Simulation summary

Formula  Symmetry  System  Theory  Remark  Result
Ge3C  P3m1  -  GFN1-xTB (tight binding)  -  C33 208.2 GPa; C44 34.33 GPa; ν_VRH 0.350; hardness (Vickers, empirical estimate) 4.765 GPa; longitudinal wave velocity of the polycrystalline aggregate 5.158 km s⁻¹; S-wave velocity of the polycrystalline material 2.477 km s⁻¹
Ga3In3S2Se4  Cm  -2.25% equibiaxial strain in (001)  SevenNet-0+D3(BJ) (machine-learned potential)  -  mean atomic volume 25.2 Å^3/atom
Ru6W  I4/mmm  -  DFT (PBEsol)  -  mean atomic volume 13.7 Å^3/atom
Al2In2As2SbP  Pm  -2% equibiaxial strain in (100)  DFT (PBE)  -  mean atomic volume 26.6 Å^3/atom
TiZrMn2O6  R3  -  DFT (PBEsol)  not the ground state  unit cell dimension a 5.267 Å; unit-cell edge length c 14.06 Å; density 5.087 g/cm³; mean NN distance 1.999 Å; shortest Ti nearest-neighbour distance 1.923 Å; d_max from Ti to its first coordination shell 2.052 Å
SnNiC  F-43m  -  DFT (PBEsol)  -  lowest Γ-point phonon frequency excluding acoustic modes (imaginary reported as negative) -152.4 cm-1
C  -  sheet, +1% biaxial strain in its plane  HSE06 hybrid DFT  doubtful: it includes the strain energy of another functional's geometry  total energy per atom referenced to zero strain 9.339 meV atom⁻¹
Ta2InLuO8  P2  +1.5% equibiaxial strain in (001)  rSCAN  doubtful  harmonic average of the effective mass of holes over crystal directions 1.700 m0